Simulation summary

BLYP predicts that Fe3Mn [Pm-3m] (remark: doubtful: it includes the strain energy of another functional's geometry) has a formation energy of 0.25 eV/atom.
BLYP predicts that ordered PbS0.5Se0.5 [P4/mmm] has a formation energy of -0.67 eV/atom.
PBEsol predicts that Li2Co3SbO8 [R-3m] has a formation energy of -1.52 eV/atom.
r2SCAN gives LiCo6P4 [P-6m2] a formation energy of -0.58 eV/atom.
PBE+D3(BJ) gives SiP2O7 [P6_3/m] (relaxed from P63) a formation energy of -2.13 eV/atom.
PBE gives VTiO4 [Cmmm] (remark: doubtful: it includes the strain energy of another functional's geometry) a formation energy of -2.74 eV/atom.
PBEsol gives TiVGe2 [P-6m2] a formation energy of -0.35 eV/atom.
PET-OMat-S (machine-learned potential) gives RhCo [R-3m] a formation energy of 0.07 eV/atom.
r2SCAN gives ZnMg5Se6 [P4/mmm] a formation energy of -1.30 eV/atom.
r²SCAN+rVV10 gives ordered Ca2Sb0.5As0.5 [I4mm] (remark: doubtful: it includes the strain energy of another functional's geometry) a formation energy of -1.07 eV/atom.
PBEsol gives cubic perovskite PbRbBr3 a formation energy of -1.35 eV/atom.
r2SCAN gives ordered Si0.5Ge0.5 [P3m1] a formation energy of 0.03 eV/atom.
r2SCAN gives PbGeSi2O8 [P3m1] a formation energy of -1.97 eV/atom.
PBE gives Ni2ScSi3 [I4/mmm] a formation energy of -0.67 eV/atom.
PBE predicts that Al2InNP2 [I-4m2] has a formation energy of -0.46 eV/atom.
PBE+U gives Sb2VMoO8 [Pc] a formation energy of -1.91 eV/atom.
LDA gives ordered Sn0.5Si1.5GeC [P3m1] a formation energy of 0.38 eV/atom.
SevenNet-0 (machine-learned potential) gives CuNiIr2 [P-6m2] a formation energy of 0.11 eV/atom.
PW91 gives Pd6Si2Ge [P3] (remark: doubtful: it includes the strain energy of another functional's geometry) a formation energy of -0.59 eV/atom.
SCAN gives Hf3WO8 [C2/m] (remark: doubtful: it includes the strain energy of another functional's geometry) a formation energy of -3.27 eV/atom.
PBE gives Hf2LaKO6 [P4/mmm] (remark: doubtful: it includes the strain energy of another functional's geometry) a formation energy of -3.21 eV/atom.
r2SCAN gives Al3GaO6 [R3] (remark: doubtful: it includes the strain energy of another functional's geometry) a formation energy of -3.05 eV/atom.
SevenNet-l3i5+D3(BJ) (machine-learned potential) predicts that AgScTe2 [R3m] has a formation energy of -0.77 eV/atom.
r2SCAN gives Ni3PtGe2Si2 [Pm] a formation energy of -0.41 eV/atom.
PBE+D3 gives ordered GaP0.2Sb0.8 [P4/mmm] (remark: doubtful: it includes the strain energy of another functional's geometry) a formation energy of 0.16 eV/atom.
PBE predicts that NiCdAg3Se4 [P-43m] has a formation energy of -0.07 eV/atom.
PBE gives VAlO4 [Cmmm] a formation energy of -2.49 eV/atom.
SevenNet-0 (machine-learned potential) gives Tl2SiF6 [Fm-3m] a formation energy of -2.62 eV/atom.
PET-OMat-S (machine-learned potential) predicts that Ni6FeMn [P4/mmm] has a formation energy of -0.11 eV/atom.
PBE predicts that BaSrPt2As2 [P-3m1] has a formation energy of -0.97 eV/atom.
In experiments on TiPbO3 (tetragonal, P4mm), the formation enthalpy is -1145.2 kJ/mol (298 K). LDA predicts that cubic TiPbO3 (initialized in Pm-3m symmetry) (remark: doubtful: it includes the strain energy of another functional's geometry) has a formation energy of -2.61 eV/atom.
MACE-MPA-0 (machine-learned potential) gives In3P2Sb [P3m1] a formation energy of -0.15 eV/atom.